Calculations on kesterite Cu2ZnSnSe4 [I-4] with optB88-vdW yield a calculated largest energy gap near the Fermi level of 0.358 eV and a calculated energy of the lowest unoccupied state relative to the highest occupied state of 0.030 eV. Experiment gives it a band gap of 1.0 eV (direct).
Calculations on a Nb-on-Mo substitution in ordered W$_{0.8}$Mo$_{0.2}$ [R-3m] (on 1 of 7 sublattice sites) with r²SCAN yield an electronic density of states near the Fermi level (within about 0.4 eV) of 0.450 states/eV per atom.
With r2SCAN+D3(BJ), we obtain for Bi$_{5}$SbTe$_{9}$ [Cm] a calculated energy gap of 0.64 eV.
Calculations on a Sn-on-Ti substitution in HfTiCO [R3m] (on 1 of 7 sublattice sites) with r2SCAN+rVV10 (remark: doubtful: it includes the strain energy of another functional's geometry) yield a substitution energy of 4.57 eV.
With GGA-PBE, we obtain for the (100) face of LiAgSe [P2$_{1}$] (12.3 Å thick film) an electron affinity χ of 3.58 eV.
With PBE+D3(BJ), we obtain for a 2D sheet of rhombohedral antimony triiodide [R-3] (2-layer slab) a direction-averaged hole mass m$_{h}$ (harmonic mean) of 2.303 mₑ.
With rev-vdW-DF2, we obtain for the (11-20) surface of CdGeO3 [R-3c] (5.3 Å film) an ionization potential (IP) of 6.41 eV.
Calculations on a neutral Ti vacancy defect in CdTiPAs [R3m] ((0001) biaxial strain ε = +1% (indexed on the ordered crystal's axes), 32 atoms per cell) with GGA-PBEsol yield a calculated energy of the lowest unoccupied state relative to the highest occupied state of 0.000 eV.
With r2SCAN+rVV10, we obtain for Bi incorporated on the Se sublattice in trigonal In4TeSeS2 [P3m1, trigonal] (1 in 4) (remark: doubtful) a total magnetization of the cell of 0.323 μB and a largest single-site spin moment (m$_{max}$) of 0.071 μB.
Calculations on B substituting for C in a sheet of C (12.5% B) with PW91 yield a workfunction of 5.57 eV.
Calculations on the (010) face of AlTaO$_{4}$ (aluminum tantalate) [Pbcn] (5.7 Å thick film) with PBE0@PBE yield an ionization potential (IP) of 9.14 eV.
With PBE+D3(BJ), we obtain for a 2D sheet of CuO (cupric oxide) a workfunction of 4.78 eV.